Simulation summary

| crystal | space group | system | functional | remark | result |
|---|---|---|---|---|---|
| GeCrTe3 | R-3 | sheet, 2 layers | r2SCAN | - | net moment 0.60 μB/atom |
| cadmium(II) telluride (110) surface | - | film 4.7 angstroms in thickness | LAK | doubtful: it includes the strain energy of another functional's geometry | surface energy 0.24 J/m2 |